Simulation summary

| crystal | space group | case | method | result | measured |
|---|---|---|---|---|---|
| NbOBrI₂ | C2 | - | HSE06+D3(BJ) | computed largest energy gap near the Fermi level 1.872 eV; computed ε(lowest unoccupied) − ε(highest occupied) 1.872 eV | - |
| Cd4ZnTe5 | I-4 | - | PBEsol | computed largest energy gap near the Fermi level 0.738 eV; computed ε(lowest unoccupied) − ε(highest occupied) 0.738 eV | Cd0.8Zn0.2Te (alloy, F-43m): optical gap = 1.57 eV (300 K, transmission cut-on energy, optical transmission) |
| Cs₅H₄Br | C2/m | neutral missing Cs atom (VCs) (next to 6 H), 30 atoms per supercell | DSH | computed largest energy gap near the Fermi level 4.138 eV; total magnetization of the cell 1 μ_B; maximum atom-resolved spin moment 0.188 μ_B | - |
| InGaTe2 | - | neutral Te-on-Ga antisite in a sheet, 36-atom cell | r2SCAN+D3(BJ) | computed largest energy gap near the Fermi level 0.574 eV; computed ε(lowest unoccupied) − ε(highest occupied) 0.000 eV | - |